{"compound": "wurtzite AlN", "space_group": "P63mc", "system": "B on Al's site next to Mg on Al's site, charge +1, spin 1, about Cs symmetry, nucleus: Al with 4 N at 1.86 to 1.90 Å, 1.9 Å from the atom with the most spin, mean of 2 alike", "method": "PBEsol on HSE06 geometries", "²⁷Al quadrupolar coupling constant [MHz]": 3.48, "Voronoi atomic spin population ρ [electrons]": 0.005}